formula & space group & system & method & remark & result \\
\hline
N$_2$H$_4$* → NH$_2$NH* + H* on Rh(111) already carrying 4.0 × 10¹⁴ Cl adatoms/cm² & - & 1.01 nm² surface supercell & rev-vdW-DF2 & this method missed its lab check on clean surfaces' barriers & E$_{TS}$ − E$_{IS}$, with the adsorbed reactant as initial state 1.04 eV; transition-state energy relative to the separately adsorbed products 0.99 eV; TS energy shift, covered minus clean surface, gas-referenced 0.14 eV \\
a-Si$_3$N$_4$ with an areal density of 4.3 per nm² for NH$_2$ and 4.3 per nm² for NH & - & reaction Mo(CO)6 → MoC6O6(NH2)* (in which the surface's Si-N bond parts, with what it took from the surface in brackets) at a full inhibitor layer of benzenethiol (bound by PhSH + NH2* → C6H5S* + NH3; 3.4 per nm²), less one molecule per cell,, in-plane cell area 1.16 nm², pressure of the gas 10 Pa & transition-state theory on HSE06-D3(BJ)//r2SCAN+rVV10 & not checked against measurements; its edge-sharing tetrahedra may be unusually reactive; one patch of a glass that a learned potential made; the slab has a lower form; with estimated vibrations & log10 of the rate constant from the adsorbed state in s⁻¹ at 250 °C -3.1 \\
interstitial O in a stack of amorphous HfO2 between Ru(0001) electrodes & - & 1.5 Å from the electrode's outer plane at interface 2, 10.5×10¹³ per cm² & HSE06 & one site in one model; run without spin; only its sign was checked against measurements & ΔΦ$_B$,n (> 0 when the effective work function increases) 0.06 eV \\
Cl2 adsorbed on Si(100)-(2×1), with one OH and one H on each dimer, and every OH on the same side of the row & - & coverage 0.85 per nm², intact & r2SCAN+rVV10 & at best metastable, as a reacted form is lower in r2SCAN+rVV10 & min. d(H···Cl), H-bond with surface O-H as the donor 2.41 Å; largest change in Cl-Cl bond length on adsorption 0.040 Å \\
α-quartz SiO2(0001) with 9.7 geminal silanols per nm² & - & etch step (*O)2SiF2 + H2O(g) + H2O(g) → (*O)SiF2(OH) + *OH + H2O(g) (H2O breaking the Si-O back bond, with a second H2O as the proton's relay), 1.44 nm² cell & r2SCAN+rVV10 & this method missed its lab check on barriers & E(TS) − E(adsorbed reactants) 1.34 eV; transition-state energy relative to the separated reactants 0.06 eV; E(TS) − E(adsorbed products) 0.79 eV \\
reaction Co(acac)* → Co(CH3C(O)CHC(CH2)O)* + H* on Si-terminated CoSi2(111) & - & acac: acetylacetonate & RPBE//rev-vdW-DF2 & this method puts whole depositions too far uphill & ΔE$_{rxn}$ (species adsorbed separately) -0.09 eV \\
the gas-phase dissociative ionization e⁻ + SiMe2(NH2) → SiMe2⁺ + NH2 + 2 e⁻ & - & - & ωB97M-V//ωB97X-D3(BJ) & not checked against measurements & thermodynamic threshold (T = 0 K) 11.07 eV \\
HfZrO4 & Cmmm & La on Hf's site & DD-RSH-CAM & a lower state may be missing; a further charge may be stable; this method missed its lab check & minimum stable charge state -1 e \\